Computed values

Task: estimate the transition-state theory on r²SCAN+rVV10 result for the reaction TiBr4 → TiBr3* + Br* on bare Ru(0001) (1.01 nm² cell, gas at 10 Pa) (remark: this method missed its lab check on sticking probabilities; a higher saddle may lie on the way; other bonds change too; the adsorbed molecule has a nearly broken bond; the product can fall back, so it assumes a further step that takes 1 s).
Answer: log10(net TOF / s⁻¹) at 150 °C, without competing reactions 2.2, log10(net TOF / s⁻¹) at 250 °C, without competing reactions 1.7, log10(net TOF / s⁻¹) at 350 °C, without competing reactions 1.4 and log10(net TOF / s⁻¹) at 450 °C, without competing reactions 1.2

Q: What does ωB97M-V//ωB97X-D3(BJ) give for the gas-phase dissociation AlCl(SMe) → AlCl + SMe (remark: not checked against measurements)?
A: The bond dissociation energy at 0 K is 1.60 eV.

Task: estimate the HSE06 ΔSCF on r²SCAN geometries result for an In atom (neighbours O at 2.12, 2.15, 2.16 and 2.26 Å; H at 1.77 Å; nearest metal Ga at 2.99 Å; 1.77 Å from the defect) at interstitial H (charge -1; as H on metal; nearest metals In at 1.8 Å, Ga at 1.9 Å, Ga at 3.2 Å, In at 3.3 Å and Ga at 3.7 Å) in a-InGaO (In:Ga = 1:2) (remark: not checked against measurements; a learned potential made the glass; usually not the lowest form at this charge; without the cell's charged background, about 0.2 eV higher per unit of positive charge).
Answer: In 3d XPS binding energy shift vs. the mean over In atoms in the defect-free film -0.41 eV

Task: estimate the scalar-relativistic ωB97M-V result for an isolated pair of neutral Se and Te atoms (lowest electronic state found, head-on collision, by centre-of-mass energy) (remark: not checked against measurements).
Answer: internuclear separation at closest approach for E = 1000 eV 0.673 Å and internuclear separation at closest approach for E = 3000 eV 0.4742 Å